DFT results

crystal, method, interface energy [J/m²]
CuAl2 contact to GaAs(110), r²SCAN, 0.91